First-principles data

| Crystal | Case | Theory | Remark | Segregation energy from a substitutional site in bulk MoSi2 (negative if bound) (most stable site) [eV] |
|---|---|---|---|---|
| S_Si at the (211) twin boundary in C11b MoSi2 | solute coverage of one atom per 0.85 nm² | r2SCAN meta-GGA | not checked against measurements | -1.20 |